[DFT (r2SCAN)] V5Si3 on Si(110), with segregated Mg: interfacial energy = 1.37 J/m^2
[r2SCAN+rVV10] Al2SiO5(101) covered by Au(001): interfacial distance = 1.53 Å
[r2SCAN+rVV10] orthorhombic PdF4(100) grown on hexagonal AlN(11-20): ideal work of separation (W_sep) = 3.20 J/m^2, shortest interatomic distance across the interface = 1.74 Å, potential step due to the interface dipole = 4.63 eV
[DFT (r2SCAN)] Pd in place of Co at the interface of CoSi2(111) on Si(111), type B, 1.95×10¹⁴ per cm² (remark: an idealized interface; this method failed its lab check): n-type SBH modulation by the interfacial dopant, relative to the undoped contact = -0.13 eV
[r2SCAN with HSE06 band edges] La3Si on amorphous ZrO2 (remark: a learned potential made the glass; doubtful): φBp = 4.353 eV
[r2SCAN with hybrid band edges] amorphous Ta0.7Y0.3O1.6N0.4 on GaN (remark: a learned potential made the glass; this method failed a lab check: barrier for electrons): conduction band offset (barrier for electrons) = 0.981 eV
[r2SCAN+rVV10] Im-3m W(110) on F-43m InAs(110): shortest interatomic distance across the interface = 2.51 Å, potential step due to the interface dipole = 1.02 eV
[r2SCAN+rVV10] F-43m SiGe(110) on Pnma YScO3(100): ideal work of separation (W_sep) = 1.86 J/m^2, shortest interatomic distance across the interface = 1.71 Å, potential step due to the interface dipole = 1.90 eV